Computed values

crystal & space group & method & result \\
\hline
Ba2Rh3IrSn4 & P-4m2 & r²SCAN & modulus of the iridium nuclear quadrupole coupling e²Qq/h 124 MHz; highest nuclear quadrupole resonance frequency of iridium 62.2 MHz \\
La$_{2}$Au$_{3}$Al$_{6}$ & P-62m & r²SCAN & modulus of the gold nuclear quadrupole coupling e²Qq/h 69.6 MHz; highest nuclear quadrupole resonance frequency of gold 34.8 MHz \\
MgIn$_{2}$IrO$_{6}$ & R3 & r²SCAN & modulus of the iridium nuclear quadrupole coupling e²Qq/h 617 MHz; highest nuclear quadrupole resonance frequency of iridium 311 MHz \\
CoNi$_{2}$Ir & Pmm2 & r²SCAN & modulus of the iridium nuclear quadrupole coupling e²Qq/h 166 MHz; highest nuclear quadrupole resonance frequency of iridium 85.2 MHz \\
NiAu$_{6}$Zn$_{12}$ & R-3m & r²SCAN & modulus of the gold nuclear quadrupole coupling e²Qq/h 236 MHz; highest nuclear quadrupole resonance frequency of gold 130 MHz \\
CaAuZn$_{2}$Sn & I4mm & r²SCAN & modulus of the gold nuclear quadrupole coupling e²Qq/h 108 MHz; highest nuclear quadrupole resonance frequency of gold 53.9 MHz \\
Cs$_{2}$AuNbS$_{4}$ & Fddd & r2SCAN+rVV10 & modulus of the gold nuclear quadrupole coupling e²Qq/h 188 MHz; highest nuclear quadrupole resonance frequency of gold 94.3 MHz \\
Rb2AuNpO6 & I4/mmm & r²SCAN & modulus of the gold nuclear quadrupole coupling e²Qq/h 86.6 MHz; highest nuclear quadrupole resonance frequency of gold 43.3 MHz \\
EuAuAs & P6$_{3}$/mmc & r²SCAN & modulus of the gold nuclear quadrupole coupling e²Qq/h 518 MHz; highest nuclear quadrupole resonance frequency of gold 259 MHz \\
KAuAt4O12 & C2 & r²SCAN & modulus of the gold nuclear quadrupole coupling e²Qq/h 217 MHz; highest nuclear quadrupole resonance frequency of gold 109 MHz \\
Ni2Au2In & P4/mbm & r²SCAN & modulus of the gold nuclear quadrupole coupling e²Qq/h 246 MHz; highest nuclear quadrupole resonance frequency of gold 129 MHz \\
Pd$_{4}$AuIn$_{3}$ & P4/mmm & r²SCAN & modulus of the gold nuclear quadrupole coupling e²Qq/h 54.3 MHz; highest nuclear quadrupole resonance frequency of gold 27.1 MHz \\
Sc$_{2}$IrGa$_{5}$ & I4/mmm & r²SCAN & modulus of the iridium nuclear quadrupole coupling e²Qq/h 65.8 MHz; highest nuclear quadrupole resonance frequency of iridium 32.9 MHz \\
CaAuZn$_{11}$ & C2/m & r²SCAN & modulus of the gold nuclear quadrupole coupling e²Qq/h 38.3 MHz; highest nuclear quadrupole resonance frequency of gold 19.6 MHz \\
NiAuZn$_{2}$ & P4/mmm & r²SCAN & modulus of the gold nuclear quadrupole coupling e²Qq/h 43.4 MHz; highest nuclear quadrupole resonance frequency of gold 21.7 MHz; asymmetry parameter of the electric field gradient at Zn 0.06 \\
SrAuSb & P-6m2 & r2SCAN+rVV10 & modulus of the gold nuclear quadrupole coupling e²Qq/h 511 MHz; highest nuclear quadrupole resonance frequency of gold 255 MHz \\
SrIrPdGe2 & P4/nmm & r²SCAN & modulus of the iridium nuclear quadrupole coupling e²Qq/h 68.4 MHz; highest nuclear quadrupole resonance frequency of iridium 34.2 MHz \\
Sr$_{6}$PdAu$_{2}$ & Pnnm & r²SCAN & modulus of the gold nuclear quadrupole coupling e²Qq/h 62.8 MHz; highest nuclear quadrupole resonance frequency of gold 32.2 MHz \\
CaIrPdSi$_{2}$ & I-4m2 & r²SCAN & modulus of the iridium nuclear quadrupole coupling e²Qq/h 200 MHz; highest nuclear quadrupole resonance frequency of iridium 99.9 MHz \\
Cs3K2OsO6 & C2/m & r²SCAN & modulus of the osmium nuclear quadrupole coupling e²Qq/h 489 MHz; highest nuclear quadrupole resonance frequency of osmium 268 MHz \\
CaIrIn4 & Cmcm & r²SCAN & modulus of the iridium nuclear quadrupole coupling e²Qq/h 133 MHz; highest nuclear quadrupole resonance frequency of iridium 75.3 MHz \\
SrAu$_{2}$Sn$_{2}$ & C2/m & r²SCAN & modulus of the gold nuclear quadrupole coupling e²Qq/h 103 MHz; highest nuclear quadrupole resonance frequency of gold 59.1 MHz \\
Fe$_{2}$RhIr & P4/mmm & r²SCAN & modulus of the iridium nuclear quadrupole coupling e²Qq/h 17.4 MHz; highest nuclear quadrupole resonance frequency of iridium 8.72 MHz \\
Cu$_{2}$IrIn & P4/mmm & r²SCAN & modulus of the iridium nuclear quadrupole coupling e²Qq/h 236 MHz; highest nuclear quadrupole resonance frequency of iridium 118 MHz \\